formula, symmetry, system, theory, remark, result
LuYO3, P6_3/mmc, -, G0W0@r2SCAN, -, one-shot GW band gap 5.33 eV
BeGeAs2, Pna2_1, H_{i}, the study of a defect in HSE06 (with r2SCAN's lattice and size correction), -, "depth of the defect donor level from the conduction band edge (HSE06 hybrid functional) 0.42 eV; HSE06 defect acceptor level above the VBM 0.67 eV; deepest defect transition level measured from the nearer of the VBM and CBM (HSE06) 0.42 eV; HSE06 defect formation energy of interstitial hydrogen in the +1 charge state (Fermi level at the VBM, H2 gas reservoir) 1.55 eV"
Ga24TaB7N32, P1, -, hybrid DFT (HSE06), -, magnetization M 0.00 μB/atom
Sr2Ta2O7, Fd-3m, -, DFT (r2SCAN), -, magnetization M 0.00 μB/atom
PrPaO4, I4_1/amd, -, "r2SCAN, harmonic", -, "lowest zone-centre optical mode frequency calculated with r2SCAN (negative if imaginary) 69 1/cm; r2SCAN maximum zone-center phonon frequency without the nonanalytic correction 632 1/cm; lowest cell-doubling phonon frequency (r2SCAN, negative if imaginary) 63 1/cm; r2SCAN imaginary soft-mode frequency (most negative value, 0 if none) 0 1/cm; upper limit of the r2SCAN phonon spectrum 632 1/cm; average phonon frequency (r2SCAN) 313 1/cm"
Mg3Zn5Pt4O16, Cm, (2 0 1) facet, DFT (r2SCAN), may be polar, surface energy σ 1.69 J m⁻²
MnN, Fm-3m, no spin, DFT (r2SCAN), -, crystal density 7.23 g cm⁻³; atomization energy per atom 3.85 eV/atom; electronic density of states at the Fermi level N(E_F) 1.357 per eV per atom
NiV2O4, Imma, -, DFT (r2SCAN), -, formation enthalpy -2.19 eV/atom